First-principles data

Formula  Space group  Case  Theory  Result  lab value
Ru3Se5F2  Pca21  -  r2SCAN+rVV10  maximum local magnetic moment 0.71 Bohr magnetons; magnetization 0.00 T; energy advantage of parallel spin alignment over the best alternative arrangement -83 meV per magnetic atom  -
Mo3Mn  P4/mmm  (203) surface  r2SCAN  surface energy per unit area 2.85 J m-2  -
PtRh2La3  P6322  -  r2SCAN  E_f -0.96 eV/atom  -
V6Ti5Sc3NaN15  C2  -  r2SCAN  mass density 5.20 g/cm³; energy relative to competing phases 54 meV per atom; E_coh per atom 6.16 eV/atom; electronic density of states at the Fermi level N(E_F) 0.25 per eV per atom  -
MoNb2Si2  P4/mbm  compare: mixture  RPBE  GGA-RPBE atomic volume 15.71 Å3/atom; energy of formation E_f at the RPBE level -0.543 eV/atom  -
cubic BAs  F-43m  -  r2SCAN  mass density 5.20 g/cm³; energy relative to competing phases 19 meV per atom; E_coh per atom 4.63 eV/atom  density = 5.22 g/cm³ (zincblende, 300 K)
Mn2(NH3)(NH2)N  P-1  -  r2SCAN+rVV10  shear modulus 25 GPa; Young's modulus E 63 GPa  -
MoLuGe  P-62m  -  r2SCAN  maximum local magnetic moment 0.80 Bohr magnetons; magnetization 0.00 T; spin polarization ratio at the Fermi energy (absolute value) 0.00 %; energy advantage of parallel spin alignment over the best alternative arrangement -8 meV per magnetic atom  -
Cr2BaO4  Fd-3m  -  r2SCAN  maximum local magnetic moment 2.52 Bohr magnetons; magnetization 0.75 T; energy advantage of parallel spin alignment over the best alternative arrangement 7 meV per magnetic atom  -
WC-type VN  P-6m2  -  derived from r2SCAN and from the RPA on formation and cohesion (on r2SCAN's orbitals)  absolute difference between the RPA and DFT formation energies 0.18 eV/atom  -
FeCuBaO3  P2/c  -  r2SCAN+U  net magnetic moment μ 0.00 Bohr magnetons per atom  -
alpha-As2Te3  C2/m  (100) surface  r2SCAN  surface energy per unit area 0.07 J m-2  -
FeNaS2  I-42d  -  r2SCAN  maximum local magnetic moment 3.42 Bohr magnetons; magnetization 0.00 T; energy advantage of parallel spin alignment over the best alternative arrangement -503 meV per magnetic atom  -
Mo3Cr2N6  Cm  -  r2SCAN  shear modulus 197 GPa; Young's modulus E 478 GPa  -
SrHgSb2O7  Imma  -  HSE06  E_f -1.62 eV/atom  -
ReSr2O4(001) surface  P4/n  -  r2SCAN  VBM depth below vacuum 3.97 eV  -
Sr2MgAlN3  P-1  -  r2SCAN  cell volume per atom 15.1 Å3/atom  -
SrI2  Pnnm  -  r2SCAN  E_f -1.94 eV/atom  SrI2 (Pbca): formation enthalpy = -558.1 kJ/mol (298 K)
RuErSr2O6 double perovskite  -  -  r2SCAN  shear modulus 76 GPa; Young's modulus E 197 GPa  -
BiAgSr(210) surface  Pnma  -  r2SCAN+rVV10  surface energy per unit area 0.68 J m-2  -
CoSbF6  P-3  -  r2SCAN+U+rVV10  net magnetic moment μ 0.00 Bohr magnetons per atom  -
Al3FeCu4O8  P-3m1  -  r2SCAN+U  cell volume per atom 10.3 Å3/atom  -
BiSb2Se5  C2/m  -  r2SCAN+rVV10  net magnetic moment μ 0.00 Bohr magnetons per atom  -
MoHfZnO6  P-1  -  r2SCAN  cell volume per atom 11.4 Å3/atom  -